Calculated properties

When orthorhombic NaPdSnO4 (space group #74) is calculated with HSE06, the sizes of the largest moments within atomic spheres (Pd) is 0.56 μB and the sizes of the largest moments within atomic spheres (O) is 0.14 μB.

When rhombohedral La2Co5Zn12 (space group #166) is calculated with r²SCAN, the net moment is 0.45 μB/atom.

When tetragonal CaPt4Ga2 (space group #136) is calculated with r²SCAN, the volume is 17.2 Å³/atom.

We ran r²SCAN on Rb2CaZn3F12 (space group R-3m) and found that its electrons per atom (filled shells, Rb 4p) is 6.0, its band centre from the Fermi level (filled shells, Rb 4p) is -7.79 eV, its electrons per atom (filled shells, Zn 3d) is 9.7, its band centre from the Fermi level (filled shells, Zn 3d) is -4.33 eV, its electrons per atom (filled shells, F 2p) is 5.7 and its band centre from the Fermi level (filled shells, F 2p) is -2.26 eV.